| crystal | system | functional | remark | ΔE_B(Zn 1s, initial state) with respect to the pristine-film Zn average [eV] | initial-state chemical shift of the Zn 1s XPS binding energy from the same atom's defect-free value [eV] |
|---|---|---|---|---|---|
| amorphous Ga-Zn oxide (Ga:Zn = 1:5) | Zn atom (bonded to 4 O; 3.80 Å from the defect) at an O vacancy with one H 2.1 Å away (charge -1; as H on metal; the missing O was bonded to 1 Ga and 2 Zn; the metals nearest to the vacant site are Ga at 1.4 Å, Zn at 1.7 Å, Zn at 1.7 Å, Zn at 2.9 Å and Ga at 3.2 Å) | r²SCAN | not checked against measurements; a learned potential made the glass; metals trap two of the electrons, and in HSE06 such forms are almost never as stable as charge +1; without the cell's charged background, about 0.2 eV higher per unit of positive charge; with the core hole its sign may differ | -0.12 | -0.09 |
| a-In-Zn-O (cation ratio In:Zn = 2:1) | Zn atom (bonded to 4 O; 3.75 Å from the defect) at two interstitial H from a split H2 (charge 0; as one H on metal and a hydroxyl; the metals nearest to either H are Zn at 1.7 Å, In at 2.1 Å, In at 2.6 Å, In at 2.8 Å and In at 2.9 Å) | r²SCAN | not checked against measurements; a learned potential made the glass; with the core hole its sign may differ | 0.23 | -0.05 |
| a-In-Zn-O (cation ratio In:Zn = 1:5) | Zn atom (bonded to 4 O; 3.22 Å from the defect) at an O vacancy with one H 2.6 Å away (charge +1; as H on metal; the missing O was bonded to 1 In and 3 Zn; the metals nearest to the vacant site are Zn at 2.4 Å, Zn at 2.6 Å, Zn at 2.7 Å, In at 2.9 Å and Zn at 3.1 Å) | r²SCAN | not checked against measurements; a learned potential made the glass; includes a lasting rearrangement of the glass; without the cell's charged background, about 0.2 eV higher per unit of positive charge; with the core hole its sign may differ | 0.18 | 0.21 |
| amorphous multicomponent oxide with In, Ga and Zn cations in a mole ratio of 2:1:3 | Zn atom (bonded to 4 O; 3.97 Å from the defect) at an O vacancy holding one H (charge -1; as H on metal; the missing O was bonded to 2 In, 1 Ga and 1 Zn; nearest metals In at 1.8 Å, In at 2.2 Å, Ga at 2.4 Å, Zn at 2.8 Å and Zn at 3.4 Å) | r²SCAN | not checked against measurements; a learned potential made the glass; it may ionize in a larger cell; metals trap two of the electrons, and in HSE06 such forms are almost never as stable as charge +1; includes a lasting rearrangement of the glass; without the cell's charged background, about 0.2 eV higher per unit of positive charge; with the core hole its sign may differ | -0.04 | -0.05 |
| amorphous multicomponent oxide with In, Ga and Zn cations in a mole ratio of 5:1:3 | Zn atom (bonded to 4 O; 3.11 Å from the defect) at interstitial H (charge -1; as a hydroxyl; nearest metals Zn at 2.4 Å, Zn at 2.5 Å, In at 2.7 Å, In at 3.0 Å and Zn at 3.1 Å) | r²SCAN | not checked against measurements; a learned potential made the glass; it may ionize in a larger cell; metals trap two of the electrons, and in HSE06 such forms are almost never as stable as charge +1; without the cell's charged background, about 0.2 eV higher per unit of positive charge; with the core hole its sign may differ | -0.34 | 0.06 |
| a-Ga-Zn-O (cation ratio Ga:Zn = 1:2) | Zn atom (bonded to 4 O; to 5 O without the defect; 2.71 Å from the defect) at an O vacancy holding one H (charge -1; as H on metal; the missing O was bonded to 4 Zn; nearest metals Zn at 1.7 Å, Zn at 2.0 Å, Zn at 2.3 Å, Zn at 2.7 Å and Zn at 3.3 Å) | r²SCAN | not checked against measurements; a learned potential made the glass; it may ionize in a larger cell; metals trap two of the electrons, and in HSE06 such forms are almost never as stable as charge +1; includes a lasting rearrangement of the glass; without the cell's charged background, about 0.2 eV higher per unit of positive charge; with the core hole its sign may differ | -0.09 | 0.15 |
| a-In-Zn-O (cation ratio In:Zn = 1:2) | Zn atom (bonded to 3 O; to 4 O without the defect; 2.04 Å from the defect) at an O vacancy (charge 0; the missing O was bonded to 5 Zn; nearest metals Zn at 1.7 Å, Zn at 1.8 Å, Zn at 2.0 Å, Zn at 2.1 Å and Zn at 2.5 Å) | r²SCAN | not checked against measurements; a learned potential made the glass; it may ionize in a larger cell; with the core hole its sign may differ | 0.56 | 0.31 |